Simulation summary

[optB86b-vdW] Sc2TiC2 [C2/c], on the lattice of Sc2VC2: electronic DOS in a window of about ±0.2 eV centered on the Fermi energy = 0.578 states/eV per atom
[HSE] CdGe2Cl6 [C2/m]: calculated bandgap energy = 4.09 eV
[GFN1-xTB (tight binding)] Sn2Ge4SiC [Fmm2, no. 42], +0.8% uniaxial strain along [001]: lowest zone-center optical phonon frequency (negative if imaginary) = 39.40 cm-1
[DFT-LDA] Mg2SSe [I-42d, no. 122]: relative energy E_rel (reference: R-3m structure) = 61.06 meV atom⁻¹
[r²SCAN+SOC] rubidium barium thallium iodide (RbBa2TlI6) [R3, no. 146]: enthalpy of formation = -1.83 eV per atom
[vdW-DF2] Ru-Pt-Ag compound Ru2Pt3Ag [P4/mmm, no. 123]: calculated bandgap energy = 0.00 eV
[HSE] lanthanum nickel silicide (LaNiSi2) [R-3m, no. 166] (remark: without LO-TO splitting): highest phonon wavenumber at q = 0 (without LO–TO splitting) = 333 cm-1
[r²SCAN+SOC] Zr-Au-Cu compound ZrAuCu4 [F-43m, no. 216]: volume = 13.8 Å³ per atom
[LAK] YCo3B2 [P6/mmm], at 15 GPa: electronic DOS in a window of about ±0.2 eV centered on the Fermi energy = 0.475 states/eV per atom
[r²SCAN] titanium nickel boride (TiNiB) [Cmcm, no. 63]: enthalpy of formation = -0.72 eV per atom
[GGA-PBEsol] rutile tin dioxide [P42/mnm, no. 136], -3% uniaxial strain along [001] (remark: without LO-TO splitting): highest phonon wavenumber at q = 0 (without LO–TO splitting) = 740 cm-1 [measured: unstrained SnO2 (rutile, P42/mnm): highest zone-centre phonon = 776 cm⁻¹ (single crystal, B2g, Raman)]
[GGA-PBEsol] LaLuCu2O2Se2 [P4mm, no. 99] (remark: without LO-TO splitting): highest phonon wavenumber at q = 0 (without LO–TO splitting) = 489 cm-1